Calculated properties

Task: estimate the PBEsol on HSE06 geometries result for a C-on-O substitution in alpha-quartz SiO2 (charge -1, spin 1/2, about C1 symmetry, nucleus: O with 2 Si at 1.59 to 1.64 Å, 2.81 Å from the atom with the most spin).
Answer: isotropic hyperfine interaction with the oxygen-17 nucleus -6.20 MHz, ¹⁷O anisotropic hfi parameter (A∥ − a)/2 -1.32 MHz, ¹⁷O nuclear quadrupole coupling e²Qq/h -4.94 MHz and net spin within the atom's Voronoi cell 0.008 electrons